DFT results

At the the Boltzmann equation for a metal (r2SCAN, scaled by Ziman's formula, with PBEsol's spin-orbit correction) level, Ca3PtIn3Ge2 in P-62m shows a phonon-limited resistivity at 77 K by Ziman's formula in r2SCAN, with any correction for spin-orbit coupling of 6.54 μΩ cm.